Simulation summary

Within DFT-r2SCAN, orthorhombic AlLu3O6 (Cmc2_1) is found to have a mean atomic volume of 12.3 Å³/atom.
Within r2SCAN+U+rVV10, monoclinic Cs2Cu3O4 (C2/m) is found to have a mean atomic volume of 18.2 Å³/atom.
trigonal AlAuCaF10 (P3) was studied in r2SCAN+rVV10, where its mean atomic volume equals 16.8 Å³/atom.
Within DFT-r2SCAN, orthorhombic AsPRuSi (Pnma) is found to have a mean atomic volume of 16.4 Å³/atom.
tetragonal FePb2Pd6 (I4/mmm) was studied in DFT-r2SCAN, where its mean atomic volume equals 16.9 Å³/atom.
triclinic B2LaLuO6 (P-1) was studied in DFT-r2SCAN, where its mean atomic volume equals 11.9 Å³/atom.
Within DFT-r2SCAN, orthorhombic ordered Hf0.5Zr0.5O2 (P2_12_12_1) is found to have a mean atomic volume of 11.2 Å³/atom.
Within r2SCAN+U+rVV10, tetragonal O12Si3V2Y2 (I-42d) is found to have a mean atomic volume of 11.3 Å³/atom.